Computed values

Task: estimate the DFT-PBEsol result for a (10-10)-oriented AgMg6Pt2 surface (P-3m1) (thickness t = 4.0 Å).
Answer: work function 3.2 eV

Task: estimate the HSEsol result for a (110)-oriented GePb4Te5 surface (I4) (thickness t = 14.2 Å).
Answer: calculated band gap 1.5 eV

Task: estimate the PET-MAD-S 1.6+D3(BJ) (machine-learned potential) result for BiSb3Se4Te2 (Cm) (remark: without LO-TO splitting).
Answer: highest zone-center phonon frequency 201 cm-1

Task: estimate the hybrid DFT (HSE06) result for a neutral Ti interstitial in InN2Ti3 (P63/mmc) (48-site supercell, all Δμ = 0 relative to the elemental phases) (remark: doubtful: it includes the strain energy of another functional's geometry).
Answer: formation energy 6.0 eV